Calculated properties

Sr2NiCuP2 (space group #187)
functional: rMS-RPBEl
remark: doubtful: it includes the strain energy of another functional's geometry
ΔH_f: -0.78 eV atom⁻¹

Zr6MoRh (space group #139)
functional: HSE
remark: doubtful: it includes the strain energy of another functional's geometry
ΔH_f: -0.22 eV atom⁻¹

SnO2 (space group #12)
functional: LDA
remark: doubtful: it includes the strain energy of another functional's geometry
ΔH_f: -1.79 eV atom⁻¹
expt.: SnO2 (tetragonal, P42/mnm): formation enthalpy -577.6 kJ/mol (298.15 K)

In3Se2S2 (space group C2/m)
functional: r²SCAN
ΔH_f: -0.68 eV atom⁻¹

Cd4AlGa3As4S4 (space group #160)
functional: SevenNet-0 (machine-learned potential)
ΔH_f: -0.51 eV atom⁻¹

Cs3CrF6 (space group Fm-3m)
functional: vdW-DF
remark: doubtful: it includes the strain energy of another functional's geometry
ΔH_f: -3.16 eV atom⁻¹

Na2ZrSe3 (space group #12)
functional: GGA-PBEsol
ΔH_f: -1.30 eV atom⁻¹

Bi8O8Te3S (space group #123)
functional: MACE-MPA-0 (machine-learned potential)
ΔH_f: -1.04 eV atom⁻¹

Hf5TiNbN7 (space group #160)
functional: r2SCAN+SOC
remark: doubtful: it includes the strain energy of another functional's geometry
ΔH_f: -1.78 eV atom⁻¹

AgAuIn2Te8 (space group #2)
functional: MACE-MPA-0 (machine-learned potential)
ΔH_f: -0.13 eV atom⁻¹

Cs3BAs2 (space group #15)
functional: PET-OMat-S (machine-learned potential)
ΔH_f: -0.37 eV atom⁻¹

Pt2CoPdNi4Si4 (space group #107)
functional: vdW-DF2
ΔH_f: -0.36 eV atom⁻¹